Task: estimate the DFT (PBEsol) result for Ge1 N8 Si2 Sn3 (Cm, no. 8).
Answer: K0 215 GPa

Q: What does EAM (force field) give for Ag3 Al3 Cu2 (P3m1, no. 156)?
A: The lowest zone-centre optic mode frequency (negative when imaginary) is 30.42 cm-1.

Q: What does TPSS give for substitutional vanadium in fcc rhodium metal (doped with 12.5% vanadium)?
A: The density of states within about 0.4 eV of the Fermi energy is 1.091 states/eV per atom.

Q: What does DFT (PBEsol) give for Al3 As2 Ga1 P1 Sb1 (Amm2, no. 38) (remark: doubtful)?
A: The εs is 12.8.